First-principles data

* Fe2CoPt3 (Cmmm), at 10 GPa: r2SCAN meta-GGA longest distance from Pt to its first shell of neighbours 2.679 Å, change in volume -3.999 %
* orthorhombic V3PtB4 (Pmmm), (001) biaxial strain, ε = -3%: r2SCAN meta-GGA longest distance from Pt to its first shell of neighbours 2.411 Å, strain normal to the (001) plane 3.690 %
* PtIrGeSi (Pm), +0.75% biaxial strain in the (010) plane: r2SCAN meta-GGA longest distance from Pt to its first shell of neighbours 3.052 Å, strain normal to the (010) plane -0.713 %
* V2Pt3 (Immm), +3% biaxial strain in the (100) plane: r2SCAN meta-GGA longest distance from Pt to its first shell of neighbours 2.863 Å, strain normal to the (100) plane -1.391 %
* orthorhombic LaPtGa2 (Cmmm), (010) biaxial strain, ε = -4.5%: r2SCAN meta-GGA longest distance from Pt to its first shell of neighbours 3.090 Å, strain normal to the (010) plane 3.170 %
* Fe2PtNi9 (Cmmm), +1.5% uniaxial strain along [001]: GGA-PBEsol longest distance from Pt to its first shell of neighbours 2.546 Å, mean transverse strain -0.549 %
* triclinic Pt6Cu8SnPb (P-1): r2SCAN meta-GGA longest distance from Pt to its first shell of neighbours 2.864 Å
* Hf3PtS2Se6 (P2/m), -1% uniaxial strain along [010]: HSE06+D3 longest distance from Pt to its first shell of neighbours 2.555 Å, mean transverse strain 0.178 %